DFT results

Q: What does DFT (r2SCAN) give for Ag2AsPSr2 (P-6m2, no. 187)?
A: The ΔE(VB1–VB2) is 0.00 eV.

Q: What does r2SCAN+rVV10 give for C24H24B2O6 (P-1)?
A: The ΔE(VB1–VB2) is 0.64 eV.